We ran PBE on TaS (Pnma) (on the lattice of VS) and found that its avg. NN distance rNN is 2.393 Å and its average Ta-site bond length (6 nearest neighbors) is 2.422 Å.
When 8H-SiC (P63mc) (+1.6% biaxial strain in the (10-10) plane, other dimensions held) is calculated with PBEsol, the avg. NN distance rNN is 1.897 Å, the shortest bond length from C to its first coordination sphere is 1.896 Å and the longest C–X distance (X = first-shell neighbor) is 1.920 Å.
We ran r2SCAN on Ba2LaSbO6 (R-3) (+2.25% shear strain between [1-100] and [11-20]) and found that its avg. NN distance rNN is 2.192 Å, its shortest bond length from La to its first coordination sphere is 2.351 Å and its longest La–X distance (X = first-shell neighbor) is 2.371 Å.
When CsVBr3 (P63/mmc) (+3% biaxial strain in the (0001) plane, other dimensions held) is calculated with PBEsol, the avg. NN distance rNN is 2.859 Å, the shortest bond length from V to its first coordination sphere is 2.613 Å and the longest V–X distance (X = first-shell neighbor) is 2.613 Å.
When BaIr2B2 (I4/mmm) (on the lattice of BaIr2P2) is calculated with PBEsol, the avg. NN distance rNN is 2.424 Å and the average B-site bond length (4 nearest neighbors) is 2.119 Å.
When epsilon-InSe (P-6m2) (+3% biaxial strain in the (0001) plane, other dimensions held) is calculated with PBE+D3(BJ), the avg. NN distance rNN is 2.688 Å, the shortest bond length from Se to its first coordination sphere is 2.688 Å and the longest Se–X distance (X = first-shell neighbor) is 2.688 Å.
When LaC2 (I4/mmm) (on the lattice of YC2) is calculated with PBEsol, the avg. NN distance rNN is 1.664 Å and the average La-site bond length (10 nearest neighbors) is 2.600 Å.
We ran PBEsol on Co2FeTl (Fm-3m) (on the lattice of Co2FeAl) and found that its avg. NN distance rNN is 2.443 Å and its average Tl-site bond length (8 nearest neighbors) is 2.443 Å.
We ran PBE on TiGe2O6 (C222) (on the lattice of SnGe2O6) and found that its avg. NN distance rNN is 1.775 Å and its average Ti-site bond length (4 nearest neighbors) is 1.826 Å.
When BaTiO3 (P63/mmc) (on the lattice of BaCoO3) is calculated with PBEsol, the avg. NN distance rNN is 2.108 Å and the average Ti-site bond length (6 nearest neighbors) is 1.931 Å.
We ran LDA on GaAlN2 (P3m1) (-2.25% uniaxial strain along [11-20], other dimensions held) and found that its avg. NN distance rNN is 1.882 Å, its shortest bond length from Ga to its first coordination sphere is 1.903 Å and its longest Ga–X distance (X = first-shell neighbor) is 1.933 Å.
When CaMnN2 (P63/mmc) (+1.5% biaxial strain in the (11-20) plane, other dimensions held) is calculated with PBE, the avg. NN distance rNN is 2.161 Å, the shortest bond length from Mn to its first coordination sphere is 2.072 Å and the longest Mn–X distance (X = first-shell neighbor) is 2.092 Å.
When RuNbO4 (Cmmm) (+1.5% shear strain between [100] and [010]) is calculated with PBE, the avg. NN distance rNN is 2.014 Å, the shortest bond length from O to its first coordination sphere is 2.006 Å and the longest O–X distance (X = first-shell neighbor) is 2.047 Å.
When TiW2Ta2 (Cm) (-3.6% uniaxial strain along [001], other dimensions held) is calculated with PBE, the avg. NN distance rNN is 2.712 Å, the shortest bond length from W to its first coordination sphere is 2.712 Å and the longest W–X distance (X = first-shell neighbor) is 3.285 Å.
We ran PBEsol on PtNiGe2 (P21/m) (+1.5% biaxial strain in the (001) plane, other dimensions held) and found that its avg. NN distance rNN is 2.408 Å, its shortest bond length from Pt to its first coordination sphere is 2.503 Å and its longest Pt–X distance (X = first-shell neighbor) is 2.979 Å.
When CdHgO2 (P4/mmm) (+3% biaxial strain in the (001) plane, other dimensions held) is calculated with PBE, the avg. NN distance rNN is 2.425 Å, the shortest bond length from Cd to its first coordination sphere is 2.425 Å and the longest Cd–X distance (X = first-shell neighbor) is 2.508 Å.
We ran PBE on a sheet of Bi2Te2S (+1.2% uniaxial strain along a shortest lattice vector) and found that its avg. NN distance rNN is 3.037 Å, its thickness d from the bottommost to the topmost atom is 7.055 Å, its shortest bond length from Bi to its first coordination sphere is 3.029 Å, its longest Bi–X distance (X = first-shell neighbor) is 3.056 Å and its lateral strain ε_lat (in-plane) is -0.276 %.
When Sn4S5Se3 (P3m1) (-4.5% biaxial strain in the (0001) plane, other dimensions held) is calculated with PBE+D3(BJ), the avg. NN distance rNN is 2.584 Å, the shortest bond length from Sn to its first coordination sphere is 2.547 Å and the longest Sn–X distance (X = first-shell neighbor) is 2.655 Å.
When antifluorite K2PtBr6 (on the lattice of K2PtCl6) is calculated with PBE, the avg. NN distance rNN is 2.711 Å and the average Br-site bond length (first coordination sphere) is 2.475 Å.
We ran PBEsol on Si5GeN8 (Cc) (+2.25% shear strain between [001] and [010]) and found that its avg. NN distance rNN is 1.744 Å, its shortest bond length from Si to its first coordination sphere is 1.722 Å and its longest Si–X distance (X = first-shell neighbor) is 1.767 Å.
We ran LDA on V2W3C2N3 (Pm) (on the lattice of Nb2W3C2N3) and found that its avg. NN distance rNN is 2.176 Å and its average V-site bond length (6 nearest neighbors) is 2.173 Å.
We ran PBEsol on CoTi (Pm-3m) (on the lattice of CoFe) and found that its avg. NN distance rNN is 2.424 Å and its average Ti-site bond length (8 nearest neighbors) is 2.424 Å.
When NbWGe2Si2 (Cm) (+2% biaxial strain in the (001) plane, other dimensions held) is calculated with PBEsol, the avg. NN distance rNN is 2.686 Å, the shortest bond length from Nb to its first coordination sphere is 2.699 Å and the longest Nb–X distance (X = first-shell neighbor) is 2.829 Å.
We ran PBE on an atomically thin sheet of Ge2PBr (+2.4% biaxial strain in its plane) and found that its avg. NN distance rNN is 2.507 Å, its thickness d from the bottommost to the topmost atom is 8.548 Å, its shortest bond length from Ge to its first coordination sphere is 2.426 Å and its longest Ge–X distance (X = first-shell neighbor) is 3.012 Å.